ZrCu2Zn (Fm-3m), partner: Ru(0001), face: (1 1 0) / DFT (r2SCAN) / adhesion work on the Ru(0001) surface (r2SCAN meta-GGA) 4.03 J/m2
tantalum disulfide (0001) (P6_3/mmc) on an InGaO3(0001) (P6_3/mmc) substrate / r²SCAN+rVV10 / minimum interfacial distance 3.14 angstrom / interfacial dipole energy -0.165 eV
chromium aluminum carbide (0001) (P6_3/mmc) on a Gd3GaO6(110) (Cmc2_1) substrate / r²SCAN+rVV10 / minimum interfacial distance 1.95 angstrom / interfacial dipole energy 1.81 eV
praseodymium dihydride (110) (Fm-3m) on an InGaN2(100) (Pmc2_1) [wurtzite (11-20)] substrate / r²SCAN+rVV10 (remark: this method failed a lab check: work of separation) / ideal work of separation 1.43 J/m2
neodymium monosulfide (100) (Fm-3m) on a tungsten diselenide (0001) (P6_3/mmc) substrate / r²SCAN+rVV10 / minimum interfacial distance 3.38 angstrom / interfacial dipole energy -1.67 eV
TbHg(100) (Pm-3m) on a gallium oxide (100) (C2/m) substrate / r²SCAN+rVV10 / minimum interfacial distance 2.11 angstrom / interfacial dipole energy -0.631 eV
Zn0.375Hg0.625S/Cd0.6875Hg0.3125Se heterojunction (substrate: InP(001)) / HSE06+SOC / conduction band offset ΔE_c (positive if lower in Zn0.375Hg0.625S) -0.0606 eV / valence band offset ΔE_v (positive if lower in Cd0.6875Hg0.3125Se) -0.284 eV / theoretical band gap E_g of Zn0.375Hg0.625S 1.07 eV / theoretical band gap E_g of Cd0.6875Hg0.3125Se 0.726 eV
hafnium(0001) (P6_3/mmc) on a copper disulfide (100) (Pa-3) substrate / r²SCAN+rVV10 / ideal work of separation 5.30 J/m2 / minimum interfacial distance 2.41 angstrom / contact potential difference Φ(Hf) − Φ(CuS2) -0.722 eV